Computed values

La3MgAlS7 (P63, #173), temp. 300 K; DFT (r2SCAN); κ_L ∥ a (within one 100 nm grain): 1.1 W m⁻¹ K⁻¹; lattice thermal conductivity along the b axis within a single 100 nm grain: 1.1 W m⁻¹ K⁻¹; grain-interior phonon thermal conductivity parallel to c at 100 nm grain size: 2.0 W m⁻¹ K⁻¹